DFT results

PBEsol run on VPd6In intermetallic (No. 123) finished: volume per atom = 14.8 Å3/atom
PBEsol run on cesium palladium bromide (CsPdBr3) (No. 194) finished: volume per atom = 28.9 Å3/atom
r²SCAN run on zirconium hafnium aluminum nitride (Zr4HfAlN6) (No. 12), biaxial ε∥ = -1%, (001) plane finished: volume per atom = 12.7 Å3/atom
SG4 run on Mg6Si2NF (Fm-3m), -1.6% biaxial strain in the (111) plane finished: volume per atom = 15.1 Å3/atom
SevenNet-l3i5 (machine-learned potential) run on Bi2SO5 (No. 1) finished: volume per atom = 15.0 Å3/atom
PBEsol run on tungsten titanium carbide (WTi4C5) (No. 160) finished: volume per atom = 11.2 Å3/atom
SOGGA run on CoNi4Al5 intermetallic (No. 156), pressure: 2 GPa finished: volume per atom = 12.2 Å3/atom
r²SCAN run on Na2CdSiS4 (I-42m) finished: volume per atom = 24.3 Å3/atom
PET-MAD-S 1.6 (machine-learned potential) run on Cu2Ca2PAs (No. 187) finished: volume per atom = 19.1 Å3/atom
PBEsol+U run on thallium uranium fluoride (TlUF6) (No. 148) finished: volume per atom = 17.4 Å3/atom
PET-OMat-S+D3(BJ) (machine-learned potential) run on gallium vanadium oxide (GaVO4) (No. 63), uniaxially strained by -0.75% along [100] finished: volume per atom = 11.8 Å3/atom
r²SCAN run on La4Pb2O (I4/mmm) finished: volume per atom = 30.4 Å3/atom